{"formula": "trigonal C4 Mo1 Si1 W2", "sg": "P3m1, no. 156", "case": "P3m1 order with 10% unlike pairs", "xc": "PET-MAD-S 1.6 (machine-learned potential)", "relative energy taking the P3m1 atomic ordering with 20% unlike-species pairs as zero [meV per atom]": -46.80}
{"formula": "trigonal As2 Sb2 Ti1 Zr3", "sg": "P-3m1, no. 164", "case": "P3m1 order with 5% unlike pairs", "xc": "MS0", "remark": "doubtful: it includes the strain energy of another functional's geometry", "relative energy taking the P3m1 atomic ordering with 20% unlike-species pairs as zero [meV per atom]": 2.461}
{"formula": "trigonal C5 Nb2 Si2 Zr1", "sg": "P3m1, no. 156", "case": "P3m1 order with 10% unlike pairs", "xc": "DFT-HSE06", "remark": "doubtful: it includes the strain energy of another functional's geometry", "relative energy taking the P3m1 atomic ordering with 20% unlike-species pairs as zero [meV per atom]": 0.712}
{"formula": "trigonal Cd1 Mg2 S4 Zn1", "sg": "P3m1, no. 156", "case": "P3m1 order with 30% unlike pairs", "xc": "DFT-PBEsol", "relative energy taking the P3m1 atomic ordering with 20% unlike-species pairs as zero [meV per atom]": 1.108}
{"formula": "trigonal Cd2 Hg1 Mg1 Te4", "sg": "P3m1, no. 156", "case": "P3m1 order with 10% unlike pairs", "xc": "DFT-r2SCAN", "relative energy taking the P3m1 atomic ordering with 20% unlike-species pairs as zero [meV per atom]": -0.895}
{"formula": "MgCdHg2Se4", "sg": "P3m1", "case": "P3m1 order with 30% unlike pairs", "xc": "SCAN+rVV10", "remark": "doubtful: it includes the strain energy of another functional's geometry", "relative energy taking the P3m1 atomic ordering with 20% unlike-species pairs as zero [meV per atom]": 2.041}
{"formula": "trigonal As1 Ga4 N1 P2", "sg": "P3m1, no. 156", "case": "P3m1 order with 30% unlike pairs", "xc": "PET-OMAD-S (machine-learned potential)", "relative energy taking the P3m1 atomic ordering with 20% unlike-species pairs as zero [meV per atom]": -3.177}
{"formula": "trigonal C4 Mo2 Nb1 Si1", "sg": "P3m1, no. 156", "case": "P3m1 order with 40% unlike pairs", "xc": "RPA@r2SCAN", "relative energy taking the P3m1 atomic ordering with 20% unlike-species pairs as zero [meV per atom]": 23.59}
{"formula": "trigonal C4 Hf2 Si1 Zr1", "sg": "P3m1, no. 156", "case": "P3m1 order with 10% unlike pairs", "xc": "DFT-PBEsol", "relative energy taking the P3m1 atomic ordering with 20% unlike-species pairs as zero [meV per atom]": 0.508}
{"formula": "MgHg4S5", "sg": "P63mc", "xc": "DFT-PBEsol", "relative energy taking the P3m1 atomic ordering with 20% unlike-species pairs as zero [meV per atom]": 0.503}